Computed values

hexagonal Ca1 Cd1 O2 (space group No. 194) by r2SCANh => formation energy -2.17 eV per atom
Ca2SiS4 (space group Fd-3m) by r2SCAN meta-GGA => mean atomic volume 22.5 A^3/atom
triclinic Cs1 O4 Ti1 Tl3 (space group No. 1) by HSEsol => calculated E_g 2.59 eV
orthorhombic B4 Mo2 Ta1 V1 (space group No. 38) by r2SCAN meta-GGA => magnetic moment 0.00 μB per atom